Calculated properties

Calculations on AlGa2In3N6 [#25] with PET-OMat-S (machine-learned potential) yield an elastic Debye temperature of 491.8 K.
Calculations on LaLiS2 [#141] with DFT (PBEsol) yield an elastic Debye temperature of 288.1 K.